DFT results

| Compound | Symmetry | Case | Theory | Remark | Result |
|---|---|---|---|---|---|
| (101) face of alpha-cristobalite SiO2 carrying 4.9 hydroxyls per square nanometre as single silanols | - | O atom (in C9H17N2O3Ti; bonded to 2 O) of the adsorbed product of the step O-Ti(C5H5)(NMe2)2* + O3 → O-Ti(NMe2)2(C5H5O3)* (earlier: TiCp(NMe2)3 binds at O-H and loses NMe2 as HNMe2), adsorption density 0.61 nm⁻² | PBEsol ΔSCF on r2SCAN+rVV10 geometries | not checked against measurements; the product may have lower forms; less sure, as electrons probably drifted into a level that the hole pulls down | O 1s BE shift relative to gas-phase O3, O bonded to 2 O -6.96 eV |
| β-Si3N4 | P6_3/m, hexagonal | B_Si-C_Si complex, μ_tot(q = 0) = 1 μB, μ_tot(q = -1) = 0 μB, q = -1 in a metastable atomic configuration | HISS | the pair isn't bound at some charges; this method missed its lab check | (0/-) level relative to the valence band maximum 2.20 eV; (0/-) level's depth below the conduction band minimum 4.43 eV |
| wurtzite GaN co-doped with Zn (8.33% of cation sites) and Ge (8.33% of cation sites) | - | 0 GPa, one Ga40Zn4Ge4N48 quasirandom supercell, lowest of the unconstrained ferroelectric switching paths found, 48 formula units | r2SCAN+rVV10 | not checked against measurements | ferroelectric switching barrier 114.0 meV per formula unit |
| orthorhombic (Pca2_1) HfO2(111) ferroelectric capacitor with Ru(0001) electrodes at zero bias | - | 6 cation planes thick, hcp Ru strained to fit the film, abrupt single-domain model, polarization counted from cubic fluorite, with 1 O removed for each outermost cation at its top interface, polarized toward the top interface | r2SCAN+rVV10 | not checked against measurements | change in the top electron barrier on going from the stoichiometric to the off-stoichiometric interface -0.73 eV |
| clean GaAs(110) surface | - | etch step SOCl2(g) → Cl (on 1 Ga) + SOCl (on 1 As) (SOCl2 breaking its S-Cl bond), 1.35 nm² slab model | RPBE//r2SCAN+rVV10 | not checked against measurements | E_ads of the reactant (negative if bound) 0.18 eV; relative energy of the product (separated reactants = 0) -0.63 eV |
| Co(CO)3(NO)(g) + 2 SiH2I2(g) -> CoSi2(s) + 3 CO(g) + NO(g) + 4 HI(g) | - | - | ωB97M(2) with measured sublimation enthalpies and rev-vdW-DF2's formation energy of the solid | the same calculation in ωB97M-V missed its lab check | enthalpy change of the reaction at 298 K 5.11 eV |
| amorphous GaF3 | - | ligand transfer F* + TiCl4 → Cl* + TiFCl3, which hands Cl to a top Ga atom (originally bonded to 5 F), 1.39 nm² cell | r2SCAN+rVV10 | one site of one small amorphous model | equilibrium length of the newly formed Cl-Ga bond in the optimized product structure 2.08 Å |
| polar orthorhombic ZrO2 (space group Pca2₁) | - | (101)-oriented film under +3% epitaxial (biaxial) strain, coherent switching in which polar and spacer layers interchange | r2SCAN+rVV10 | not checked against measurements | ferroelectric switching barrier 8.4 meV per formula unit; P_s along c (ΔP/2) 41.8 μC/cm2; spontaneous polarisation normal to the film surface, P_s,⊥ 29.3 μC/cm2 |
| CCF3* dissociation to CCF2* + F* at the (100) surface of rhodium | - | - | r2SCAN+rVV10//rev-vdW-DF2 | the same calculation in rev-vdW-DF2 missed its lab check | E_a from the adsorbed reactant 1.03 eV |
| reaction Ir(hfac)(CO)2* → Ir(CO)2* + hfac* on Ir(111) precovered with 6.2 CH3 per nm² | - | 1.61 nm² cell, hfac: hexafluoroacetylacetonate | r2SCAN+rVV10//rev-vdW-DF2 | the same calculation in rev-vdW-DF2 missed its lab check on clean surfaces' barriers; the barrier may be too high, as the path starts above the reactants' lowest state; the clean surface's value is doubtful | change in transition-state energy from the clean surface, with both energies relative to the gas 2.27 eV |
| amorphous Ta2O5 surface with OH at an areal density of 4.7 nm⁻² | - | O atom (bonded to Mo) of intact adsorbed MoO2Cl2, adsorption density 0.79 nm⁻² | r2SCAN ΔSCF on r2SCAN+rVV10 geometries | not checked against measurements; one small patch, and a learned potential made the glass; the surface is metastable, as it has a lower form | E_B(O 1s) − E_B(O 1s, O bonded to Mo in MoO2Cl2 gas) -2.25 eV; initial-state component of the O 1s binding energy shift with respect to O bound to Mo in gaseous MoO2Cl2 -0.71 eV; core-hole screening part of the O 1s CLS relative to O bonded to Mo in an isolated MoO2Cl2 molecule -1.54 eV |
| SiC | F-43m, cubic | under (110)[1-10] shear, all other stress components relaxed | r2SCAN | this method missed its lab check; another distortion may set in much earlier | theoretical shear strength at the first true-stress peak 45.2 GPa; ratio of ideal shear strength to shear modulus 0.321 |
| clean RuAl(110) surface | - | ordered monolayer of the carboxylic acid C9H18O2 (R-COOH → RCOO* + ½ H2, R = octyl), packing density 5.32 molecules/nm², 2 per supercell | rev-vdW-DF2 | not checked against measurements; r2SCAN+rVV10's magnetism here may be an artefact | monolayer formation energy per molecule from the uncoated substrate and the vapor (negative values favorable) -1.96 eV; monolayer formation energy per unit area from the uncoated surface and the gas (negative if favourable) -10.4 eV/nm²; substrate work function before coating 4.95 eV |
| Ta2C | P-3m1, trigonal | point defect Zn_Ta, element-rich limits at μ_i = μ_i(pure element) or where a vacancy formation energy reaches zero, other compounds neglected | r2SCAN | not checked against measurements | heat of solution of bulk zinc at the Ta-rich limit 2.98 eV; heat of solution of bulk zinc at the C-rich limit 1.89 eV |
| aqueous Si(OSiH3)F2-OSiH3 + F⁻ reaction (Si–O cleavage, SiO2 cluster model) | - | microsolvated by 3 extra waters, 1 mol/L etchant, associative route, not the most favorable path found | LC-ωPBE-D3(BJ)/SMD//B3LYP-D4 | this method missed its lab check | Gibbs free energy of activation ΔG‡ at 25 °C for the greatest climb from the reactants or any previously reached minimum 52.2 kJ/mol |
| transition state of the gas-phase protolysis Ti(NH2)CpCl2 + NH3 → Ti(NH2)2CpCl + HCl | - | singlet channel, step 1 out of 2 | ωB97X-D3(BJ) | - | H-Cl bond distance (bond that forms during the reaction) 1.81 Å; Mayer bond index of the H-Cl bond that the reaction creates 0.43 |
| InAlP2 (P-4m2) at a substitutional Be doping level of 1.4×10²¹/cm³ (12.5% of In positions) | - | periodically doped ordered alloy, neutral impurities, r2SCAN cell parameters from before doping, excluding SOC | r2SCAN | not checked against measurements | ΔE_V on doping (host-core aligned) 0.082 eV; valence-band-edge spectral weight after doping 96 %; beryllium character of the valence band edge 0.9 %; doping-induced conduction band edge shift (aligned at the host cores) 0.106 eV; CBM spectral weight 98 %; CBM weight on Be 2.6 % |
| bixbyite In2O3 | - | N_O-V_O complex, μ_tot(q = +2) = 1 μB, μ_tot(q = +1) = 0 μB, q = +2 in a metastable atomic configuration | DD-r2SCAN | one charge is never the lowest (negative U); such values missed their lab check | vertical PL energy, conduction band electron captured by the defect at q = +2 0.83 eV; E_opt (vertical), electron photoionization to the conduction band from charge +1 3.03 eV |
| amorphous In-Ga-Zn oxide (In:Ga:Zn = 2:1:3) | - | Zn atom (bonded to 4 O; 3.65 Å from the defect) at an O vacancy (charge +2; the missing O was bonded to 1 In, 1 Ga and 2 Zn; nearest metals Zn at 2.2 Å, Ga at 2.3 Å, Zn at 2.4 Å, In at 2.6 Å and Zn at 3.4 Å) | LAK on r2SCAN geometries | such values missed their lab check; a learned potential made the glass | C_Q (e²qQ/h) of ⁶⁷Zn 35.6 MHz |
| the reaction HCOOH* → HCO* + OH* on Ru(0001) precovered with 2.0 CH2CHCHCH2 per nm² | - | 1.02 nm² cell | optB88-vdW//rev-vdW-DF2 | not checked against measurements; an adsorbed state may be short-lived | ΔE_rxn (species adsorbed separately) -0.46 eV |
| TaSi2 | P6_222, hexagonal | freestanding (0001) thin film (t = 1.09 nm), conduction along [10-10] at 300 K, 5 atomic planes thick | RPBE on rescaled r2SCAN geometries | not checked against measurements | ballistic electrical conductance per unit width with a rigid -0.2 eV shift of the Fermi level 7.02 G₀/nm; ballistic electrical conductance per unit width with a rigid -0.1 eV shift of the Fermi level 7.78 G₀/nm; ballistic electrical conductance per unit width with a rigid +0.1 eV shift of the Fermi level 8.97 G₀/nm; ballistic electrical conductance per unit width with a rigid +0.2 eV shift of the Fermi level 7.88 G₀/nm |
| hydroxylated hexagonal La2O3(0001), with 10.0 OH per nm² | - | surface O atom (bonded to H and 2 La, and to Zr of the adsorbate; 0.1 Å above the adsorbate-free surface's top heavy atom) beside the adsorbed product of the step O-H* + Zr(NMe2)4 → O-Zr(NMe2)3* + HNMe2, coverage 0.83 per nm² | r2SCAN ΔSCF on r2SCAN+rVV10 geometries | its lab check passed, but had no case like this; one of several forms of this termination; the surface is metastable, as it has a lower form; the product may have lower forms; a little less sure, as it converged slowly | O 1s core ionization energy (relative to the vacuum level of the surface with no adsorbate, calibrated using one experimental peak) 534.75 eV |
| zincblende Si0.5Ge0.5 | - | Sn_Ge-H_i complex, an ordered alloy, charge 0, spin 1/2, about C3v symmetry, nucleus: Si with 4 Ge at 2.40 Å, 6.14 Å from the atom with the most spin, mean of 3 alike | HSE06 | this charge is never the stable one; sensitive to the k-mesh | atomic spin population (Voronoi partitioning) 0.013 electrons; s contribution to the site's PAW-sphere spin magnetisation 0.001 electrons; local p-channel spin population (PAW-sphere projection) 0.005 electrons |
| Pt(CH2CHCH2)* + O* -> Pt(CH2CCH2)* + OH* on Pt (111) | - | - | harmonic transition-state theory on rev-vdW-DF2 | this method missed its lab check on barriers | log10 of the forward rate constant in s⁻¹ at 200 °C, per site at unit coverages -0.2; log10 of the forward rate constant in s⁻¹ at 300 °C, per site at unit coverages 2.1; log10 of the forward rate constant in s⁻¹ at 400 °C, per site at unit coverages 3.7; log₁₀(k_−1/s⁻¹), reverse step, per site with θ = 1 for each reacting adsorbate, T = 300 °C 4.4 |
| Si | - | Au_Si-C_i complex, overall spin moment 1 μB when the defect charge is 0, 0 μB when it is -1 | r2SCAN | the spin is unsure; the same atoms are lower as another defect; may be a broken-symmetry spin state; other motions may carry the capture; such barriers missed their lab check, and real ones can be far lower | hole capture barrier from Marcus theory (initial charge state -1) 0.48 eV |
| HfN | Fm-3m, cubic | point defect Ge_N, element-rich limits at μ_i = μ_i(pure element) or where a vacancy formation energy reaches zero, other compounds neglected | RPBE on r2SCAN geometries | not checked against measurements | heat of solution of bulk germanium at the Hf-rich limit 3.00 eV; heat of solution of bulk germanium at the N-rich limit 3.77 eV |
| reaction Mo((CH3)3CN)2(N(CH3)2)2* → Mo(CH3C(CH2)(CH3)N)((CH3)3CN)(N(CH3)2)2* + H* on Si-terminated tetragonal MoSi2(112) precovered with 2.4 N(CH3)2 per nm² | - | lateral cell area: 1.65 nm² | r2SCAN+rVV10//rev-vdW-DF2 | the same calculation in rev-vdW-DF2 missed its lab check on clean surfaces' barriers; the layer rearranges into a higher form than its reference, and a lower one may exist | E_a from the adsorbed reactant 1.85 eV; E_TS − E(gas-phase reactant) -0.82 eV |
| amorphous oxide of In and Ga in the atomic ratio 2:1 | - | O atom (neighbours In at 2.06 Å (which has 6 O), In at 2.06 Å (7 O), In at 2.08 Å (6 O)), pristine, quenched model 7 | LAK ΔSCF on r2SCAN geometries | not checked against measurements; a learned potential made the glass | oxygen 1s core-level binding energy minus its mean value in the film without defects -0.56 eV |
| alpha-Al2O3 | R-3c, rhombohedral | Ga_Al-Zr_Al complex, charge 0, spin 1/2, about C1 symmetry, nucleus: O with 3 Al at 1.80 to 1.96 Å and 1 Zr at 2.07 Å, 2.07 Å from the atom with the most spin | HSE06 | this charge is never the stable one | isotropic ¹⁷O hyperfine constant A_iso -0.53 MHz; anisotropic ¹⁷O hyperfine coupling constant b (A∥ = a + 2b) -6.20 MHz; quadrupolar coupling constant χ of oxygen-17 2.31 MHz; EFG asymmetry parameter η 0.37; atomic spin population (Voronoi partitioning) 0.066 electrons; local p-channel spin population (PAW-sphere projection) 0.016 electrons |
| a-InGaZnO4 with 6.9 surface OH sites per nm² | - | band of the Si-O stretch of O bonded to Ga and Si (one mode per cell) at the reacting site after the step O-H* + Si(OEt)4 → O-Si(OEt)3* + EtOH, A_cell = 1.2 nm² | rev-vdW-DF2 | one small patch, and a learned potential made the glass; the product may have lower forms | average length of the stretching bonds 1.616 Å |
| amorphous InGaZnO_x (In/Ga/Zn molar ratio 10/1/1) | - | In atom (neighbours O at 2.09, 2.15, 2.16 and 2.21 Å; H at 1.74 Å; nearest metal Zn at 3.12 Å; 1.74 Å from the defect) at an O vacancy holding one H (charge -1; as H on metal; the missing O was bonded to 4 In; nearest metals In at 2.0 Å, In at 2.0 Å, In at 2.5 Å, In at 2.5 Å and Zn at 3.4 Å) | r2SCAN | such values missed their lab check, which had only other elements; a learned potential made the glass; it may ionize in a larger cell; metals trap two of the electrons, and in HSE06 such forms are almost never as stable as charge +1 | ¹¹⁵In NQCC (C_Q) -384 MHz; EFG asymmetry parameter η 0.53 |
| Ni2Si | Pnma, orthorhombic | Zr impurity, element-rich limits at μ_i = μ_i(pure element) or where a vacancy formation energy reaches zero, other compounds neglected | optB86b-vdW on r2SCAN geometries | the same calculation in r2SCAN missed its lab check; this route is in doubt | equilibrium E_a for Ni-vacancy-assisted diffusion from the ground-state site, Ni-rich 3.87 eV; Si-rich equilibrium activation enthalpy of diffusion via V_Ni, with its most stable site as the zero of energy 1.70 eV |